First-principles data

Task: estimate the DFT-r2SCAN result for cubic K2SiF6 (space group Fm-3m).
Answer: optical permittivity ε_opt 1.86, lowest optic-mode frequency ω_opt,min 70 cm-1, highest phonon frequency at Γ with the non-analytical term correction 806 cm-1 and Pekar factor 1/ε∞ − 1/ε_0 0.335